5-layer stack of MoS2 in AbA CaC AbA BaB AbA stacking, stacking listed bottom to top, anions in uppercase / HSE06-D3(BJ) on r2SCAN+rVV10 geometries (remark: not checked against measurements) / electrostatic potential difference (vacuum above minus vacuum below) -1.1 mV / P_2D (out of plane, positive upward) -0.010 pC/m
interstitial O near the a-HfO2/a-In3GaZn2O8 interface, 1.0 Å into the amorphous HfO2 from interface 1, bonded to 1 In + 2 O at charge +2, bonded to 1 Hf + 1 In + 1 Zn at charge -2 / DFT-HSE06 (remark: one site in one model) / net spin magnetic moment in charge state -2 0.00 μ_B / minimum bond length at the O atom (O–Zn bond), charge state -2 1.955 angstrom / IAO atomic charge of O for the defect in charge state -2 -0.98 e